| compound | symmetry | system | functional | remark | surface energy γ [J/m^2] |
|---|---|---|---|---|---|
| B2CoMo2(011) slab | Immm | non-spin-polarized | r2SCAN | - | 3.77 |
| laitakarite (Bi4Se3) | - | (0001) surface | r2SCAN+D4 | - | 0.18 |
| wulfenite (MoO4Pb) | - | (112) surface | r2SCAN | - | 0.34 |
| IrMoTi3(010) slab | Cmcm | - | r2SCAN | - | 1.82 |
| BIr(30-31) slab | P-6m2 | - | r2SCAN | - | 2.09 |
| RbSn3Te4 | Cmmm | (201) surface | r2SCAN+rVV10 | - | 0.22 |
| Ti5Al2 | C2/m | (201) surface | r2SCAN | - | 1.97 |
| BiF8KSr2(110) slab | I4/mmm | - | r2SCAN | - | 0.49 |
| Mg3Pd3Au2 | Pbam | (201) surface | r2SCAN | - | 1.18 |
| B7F56InSn16(100) slab | Cm | - | r2SCAN+rVV10 | perhaps lowered by a distortion | 0.24 |
| BaO3Zn2(010) slab | Immm | - | r2SCAN | - | 0.83 |
| CaGa2O4(10-1) slab | P2_1/c | - | r2SCAN | - | 1.19 |